| compound | case | theory | remark | result |
|---|---|---|---|---|
| Si-Br bond cleavage in Si(SiH3)3-Br (cluster model of halogen-etched Si) by aqueous OH⁻ | 3 further explicit waters, etchant at 1 mol/L, direct path with no adduct | ωB97M-V/SMD//B3LYP-D4 | this method missed its lab check | reactant complex (RC) electronic energy relative to infinitely separated reactants -27.4 kJ mol⁻¹; ΔE_elec of the product complex vs. separated reactants -156.1 kJ mol⁻¹ |
| aqueous etch step in which acetic acid breaks the Si-O bond of the SiO2 model cluster Si(OSiH3)2(OH)-OSiH3 | 3 further explicit waters, etchant at 1 mol/L, associative path | ωB97M-V/SMD//B3LYP-D4 | this method missed its lab check | reactant complex (RC) electronic energy relative to infinitely separated reactants -50.7 kJ mol⁻¹; electronic energy of the first transition state (Si–O bond formation with 2 hydrogen transfers) with respect to the isolated reactants 1.3 kJ mol⁻¹; relative electronic energy of the first intermediate (adduct, separated reactants = 0) -5.2 kJ mol⁻¹; electronic energy ΔE of the second TS (transfer of H) measured from the separated reactants 3.9 kJ mol⁻¹; ΔEel(separated reactants → adduct IM2) 0.7 kJ mol⁻¹; electronic energy of TS3 (Si-O bond cleavage) relative to the separated reactants 9.1 kJ mol⁻¹ |